DFT results

[optB86b-vdW] 1T-platinum disulfide [No. 164]: directionally averaged hole effective mass (harmonic mean) = 0.542 mₑ
[rev-vdW-DF2] Sn3Zr2SSe9 [P3m1] (remark: doubtful: the gap is so narrow that the bands may be inverted): directionally averaged hole effective mass (harmonic mean) = 0.285 mₑ
[rVV10] C7H3ClN2O2 [P-1], +2.25% biaxial strain in the (001) plane, other dimensions held (remark: doubtful): directionally averaged hole effective mass (harmonic mean) = 3.994 mₑ
[MVS] LiNbIrTl [No. 216], lattice fixed to that of LiNbIrAl: directionally averaged hole effective mass (harmonic mean) = 0.231 mₑ
[DFT-PBEsol] Ba₂LaTaO₆ [No. 148]: directionally averaged hole effective mass (harmonic mean) = 1.615 mₑ
[DFT-PBEsol] InSc₂Al₄N₇ [No. 160], lattice fixed to that of InGa₂Al₄N₇: directionally averaged hole effective mass (harmonic mean) = 0.764 mₑ
[GLLB-SC] BiTlF₆ [No. 225], uniaxially strained by +2.4% along [001] (remark: doubtful: the differences between the cells may be largely numerical noise or rounding): directionally averaged hole effective mass (harmonic mean) = 0.742 mₑ
[AM05] InGaP₂ [No. 156], under biaxial strain of -0.75% in the (0001) plane: directionally averaged hole effective mass (harmonic mean) = 0.204 mₑ
[DFT-HSE06] Ca₂SeF₂ [No. 164] (remark: doubtful): directionally averaged hole effective mass (harmonic mean) = 0.831 mₑ
[MGGAC] Cd₅S₄Se [No. 87] (remark: doubtful): directionally averaged hole effective mass (harmonic mean) = 0.685 mₑ
[HLE16] Ga4AlAs3Sb2 [Imm2], at 2 GPa: directionally averaged hole effective mass (harmonic mean) = 0.118 mₑ
[TASK] CoTiCl₆ [No. 148]: directionally averaged hole effective mass (harmonic mean) = 2.782 mₑ, maximum spin magnetic moment on a single atom = 2.656 μ_B
[mTASK] La₂Pd₂O₇ [No. 227]: directionally averaged hole effective mass (harmonic mean) = 1.735 mₑ
[DFT-PBEsol] SrTiV₂O₈ [No. 164], under biaxial strain of +3.6% in the (11-20) plane (remark: doubtful): directionally averaged hole effective mass (harmonic mean) = 2.095 mₑ
[r2SCAN+D3(BJ)-ATM] Ga₄B₂N₄AsP [No. 8] (remark: doubtful): directionally averaged hole effective mass (harmonic mean) = 0.316 mₑ
[DFT-r2SCAN] Na₃TeF [No. 221]: directionally averaged hole effective mass (harmonic mean) = 0.828 mₑ
[PBEsol+D3(BJ)] tellurium tetrabromide [No. 141] (remark: doubtful): directionally averaged hole effective mass (harmonic mean) = 2.531 mₑ
[DFT (LDA)] CCl₃F₃Si [No. 12] (remark: doubtful): directionally averaged hole effective mass (harmonic mean) = 2.926 mₑ
[N12] MgHg₂ZnSe₄ [No. 40]: directionally averaged hole effective mass (harmonic mean) = 0.146 mₑ
[r2SCAN+rVV10] C₆H₂F₄O₂ [No. 14], pressurized to 0.5 GPa (remark: doubtful): directionally averaged hole effective mass (harmonic mean) = 7.343 mₑ
[DFT-r2SCAN] orthorhombic tantalum(V) nitride, under biaxial strain of +1% in the (100) plane (remark: doubtful): directionally averaged hole effective mass (harmonic mean) = 0.544 mₑ
[DFT (LDA)] Li4HF3 [Pm-3m], -1.5% uniaxial strain along [111]: directionally averaged hole effective mass (harmonic mean) = 1.805 mₑ, energy relative to the unstrained structure = 1.182 meV atom⁻¹, axial stress under uniaxial loading (tensile positive) = -2.092 GPa
[DFT (LDA)] pyrite-type SiN₂, uniaxially strained by +1.2% along [001] (remark: doubtful): directionally averaged hole effective mass (harmonic mean) = 0.711 mₑ
[rev-vdW-DF2] LaZnGeI [R-3m]: directionally averaged hole effective mass (harmonic mean) = 0.421 mₑ
[DFT-r2SCAN] MgHg₄Zn₂Se₇ [No. 44] (remark: doubtful: the gap is so narrow that the bands may be inverted): directionally averaged hole effective mass (harmonic mean) = 0.095 mₑ
[DFT-PBEsol] Zn₃Al₃Si₂TaO₁₄ [No. 150] (remark: doubtful): directionally averaged hole effective mass (harmonic mean) = 6.452 mₑ
[HSE06+D3(BJ)] C₂As₂F₁₂N₂Te₄ [No. 14], pressurized to 2 GPa (remark: doubtful): directionally averaged hole effective mass (harmonic mean) = 2.997 mₑ
[r2SCAN+D3(BJ)] WS3 [Pbcn]: directionally averaged hole effective mass (harmonic mean) = 1.459 mₑ
[DFT-PBEsol] SnSc₂Se₂Te₂ [No. 44] (remark: doubtful): directionally averaged hole effective mass (harmonic mean) = 0.509 mₑ
[DFT-r2SCAN] CaBiSe₂Br [No. 12], under biaxial strain of +1.5% in the (001) plane: directionally averaged hole effective mass (harmonic mean) = 3.102 mₑ, energy relative to the unstrained structure = 2.566 meV atom⁻¹, average in-plane stress (σxx + σyy)/2 (tensile > 0) = 0.920 GPa
[r2SCAN+D4] Mg₂Cd₃SeSTe₃ [No. 20]: directionally averaged hole effective mass (harmonic mean) = 0.396 mₑ
[r2SCAN+rVV10] Hf₃ZrO₈ [No. 166], pressurized to 15 GPa: directionally averaged hole effective mass (harmonic mean) = 0.702 mₑ